Compound; Symmetry; Theory; Formation energy per atom [eV/atom]
GdIn3O6; Ia-3; DFT-r2SCAN; -2.26
KAuS; Cmcm; r2SCAN+rVV10; -0.84
Rb₂CdZn₂GeTe₆; C2/c; DFT-r2SCAN; -0.67
Mn4Rh3O14; P42/mnm; r2SCAN+U; -1.47